First-principles data

HSE gives N on O's site next to Si on Hf's site in HfO2 (space group Pca21) (charge 0, spin 1/2, on the O site with 3 Hf at a mean 2.10 Å, about C1 symmetry, nucleus: O with 1 Si at 1.97 Å and 3 Hf at 2.14 to 2.30 Å, 2.64 Å from the atom with the most spin) (remark: this charge is never the stable one; the electron may be partly the host's own) an isotropic ¹⁷O hyperfine constant A_iso of -8.62 MHz, an anisotropic ¹⁷O hyperfine coupling constant b (A∥ = a + 2b) of -4.15 MHz, a quadrupolar coupling constant χ of oxygen-17 of -1.80 MHz, an EFG asymmetry parameter η of 0.61, a spin-up minus spin-down electron count in the atom's Voronoi cell of 0.023 electrons and an atomic s spin population ρs (PAW sphere) of 0.001 electrons. PBEsol on HSE06 geometries gives La on Zr's site next to Sc on Hf's site in HfZrO4 (space group Pc) (polar orthorhombic phase, Hf and Zr in alternate (001) planes, charge -1, spin 1/2, about C1 symmetry, nucleus: O with 1 O at 2.09 Å, 1 Hf at 2.16 Å, 2 Zr at 2.18 to 2.23 Å and 1 Sc at 2.40 Å, 2.09 Å from the atom with the most spin) (remark: this charge is never the stable one) an isotropic ¹⁷O hyperfine constant A_iso of -52.1 MHz, an anisotropic ¹⁷O hyperfine coupling constant b (A∥ = a + 2b) of -56.6 MHz, a quadrupolar coupling constant χ of oxygen-17 of -5.20 MHz and a spin-up minus spin-down electron count in the atom's Voronoi cell of 0.359 electrons.